DFT results

compound; space group; case; functional; electron affinity χ [eV]
Ag2Al2TeSe3; C2; (20-1) surface, ending in Ag over Se, from the bulk band edges; r2SCAN+rVV10; 3.98